Simulation summary

a-ZrO$_{2}$ on a-Al$_{2}$O$_{3}$, Al atom (bonded to 5 O at 1.83 to 1.95 Å; 1.6 Å from the defect's centre; 0.1 Å into the amorphous ZrO2 from the interface) at an O vacancy (charge +2; 1.7 Å into the amorphous ZrO2 from the interface) in a stack
functional: HSE06
remark: one small model of the interface; includes a wider rearrangement of the stack
ground-state Al partial charge from intrinsic atomic orbitals: 1.26 e

a-Al$_{2}$O$_{3}$ on a-In$_{3}$GaZn$_{2}$O$_{8}$, Al atom (bonded to 5 O at 1.81 to 1.99 Å; 4.9 Å into the amorphous Al2O3 from the interface) in a stack
functional: HSE06
remark: one small model of the interface
ground-state Al partial charge from intrinsic atomic orbitals: 1.32 e

a-HfO$_{2}$ on a-Al$_{2}$O$_{3}$, Al atom (bonded to 4 O at 1.77 to 1.86 Å; 0.9 Å into the amorphous Al2O3 from the interface) in a stack
functional: HSE06
remark: one small model of the interface
ground-state Al partial charge from intrinsic atomic orbitals: 1.29 e

(001)Ge/Al$_{2}$O$_{3}$ structure, Al atom (bonded to 5 O at 1.80 to 1.90 Å; 3.2 Å into the amorphous Al2O3 from the interface) in a stack
functional: HSE06
remark: one small model of the interface
ground-state Al partial charge from intrinsic atomic orbitals: 1.33 e

Al$_{2}$O$_{3}$ on (0001) Al$_{0.25}$Ga$_{0.75}$N, Al atom (bonded to 6 O at 1.86 to 1.98 Å; 1.7 Å into the amorphous Al2O3 from the interface at the Ga face (0001) of Al0.25Ga0.75N) in a stack
functional: HSE06
remark: one small model of the interface; the glass has partly ordered
ground-state Al partial charge from intrinsic atomic orbitals: 1.29 e

Al$_{2}$O$_{3}$ on the In-terminated (001) face of InAs, Al atom (bonded to 4 O at 1.71 to 1.85 Å; 4.4 Å into the amorphous Al2O3 from the interface) in a stack
functional: HSE06
remark: one small model of the interface
ground-state Al partial charge from intrinsic atomic orbitals: 1.37 e

Al$_{2}$SiO$_{5}$ on (0001) GaN, Al atom (bonded to 3 O at 1.70 to 1.84 Å and 1 N at 1.86 Å; 0.8 Å into the amorphous Al2SiO5 from the interface at the N face (000-1) of GaN) in a stack
functional: HSE06
remark: one small model of the interface
ground-state Al partial charge from intrinsic atomic orbitals: 1.28 e

Al$_{2}$O$_{3}$-on-SiO$_{2}$ dielectric stack on the (001) surface of silicon, Al atom (bonded to 4 O at 1.74 to 1.80 Å; 4.5 Å into the amorphous Al2O3 from the SiO2/Al2O3 interface nearest the channel's lower face) in a stack
functional: HSE06
remark: one small model of the interface
ground-state Al partial charge from intrinsic atomic orbitals: 1.34 e

a-Al$_{2}$O$_{3}$ on a-InGaZn$_{4}$O$_{7}$, Al atom (bonded to 5 O at 1.82 to 1.97 Å; 2.6 Å from the defect's centre; 1.9 Å into the amorphous Al2O3 from the interface) at interstitial H (charge +1; 1.1 Å into the amorphous Al2O3 from the interface) in a stack
functional: HSE06
remark: one small model of the interface
ground-state Al partial charge from intrinsic atomic orbitals: 1.31 e

Al$_{2}$O$_{3}$ on (0001) GaN, Al atom (bonded to 6 O at 1.86 to 1.99 Å; 1.7 Å into the amorphous Al2O3 from the interface at the Ga face (0001) of GaN) in a stack
functional: HSE06
remark: one small model of the interface; the glass has partly ordered
ground-state Al partial charge from intrinsic atomic orbitals: 1.29 e

cation-terminated In$_{0.5}$Ga$_{0.5}$As(001) capped with Al$_{2}$O$_{3}$, Al atom (bonded to 4 O at 1.71 to 1.77 Å; 6.1 Å into the amorphous Al2O3 from the interface) in a stack
functional: HSE06
remark: one small model of the interface; the alloy is an ordered stand-in
ground-state Al partial charge from intrinsic atomic orbitals: 1.34 e

Al$_{2}$O$_{3}$ on the As-terminated (001) face of GaAs, Al atom (bonded to 6 O at 1.84 to 2.03 Å; 6.1 Å into the amorphous Al2O3 from the interface) in a stack
functional: HSE06
remark: one small model of the interface
ground-state Al partial charge from intrinsic atomic orbitals: 1.30 e